DFT results

formula & space group & theory & remark & formation energy [eV per atom] \\
\hline
tetragonal InAlZn₂ & P4/mmm & DFT-PBEsol & - & 0.1 \\
cubic ZrPtCuSn & F-43m & RPA@r2SCAN & - & -0.6 \\
orthorhombic Mg₂PdO₄ & Cmmm & RPA@r2SCAN & - & -2.0 \\
monoclinic Cu₂Al₂Se₃S & Pm & DFT-r2SCAN & - & -0.7 \\
hexagonal C₆N₆O₃ & P6₃/m & r2SCAN+D3(BJ) & - & 0.0 \\
rhombohedral MgCd₂SnO₄ & R3m & DFT (LDA) & doubtful: it includes the strain energy of another functional's geometry & -1.4 \\
CdMgSSe & P3m1 & DFT-r2SCAN & - & -1.2 \\
rhombohedral CrFeF₆ & R-3 & LAK & not the ground state; doubtful: it includes the strain energy of another functional's geometry & -3.0 \\